Simulation summary

carbon on the oxygen site with added hydrogen near the interface of a-SiO2 on a-InGaZnO4, 1.2 angstroms inside the SiO2 (amorphous) from interface 1 by TASK (remark: one site in one model; the passivant doesn't stay bonded at the defect; includes a wider rearrangement of the stack; an unsure charge correction; the same calculation in HSE06 missed its lab check) -> (+5/0) charge transition level above the a-InGaZnO4 VBM 1.43 eV
an O vacancy with added N near the interface of amorphous Al2O3 on amorphous InGaZnO4, 6.4 Å into the amorphous InGaZnO4 from interface 1 by TASK (remark: one site in one model; the glass itself may hold the carrier; the passivant doesn't stay bonded at the defect; includes a wider rearrangement of the stack; an unsure charge correction; its depth differs with its charge; the same calculation in HSE06 missed its lab check) -> (+5/+3) charge transition level above the a-InGaZnO4 VBM 0.17 eV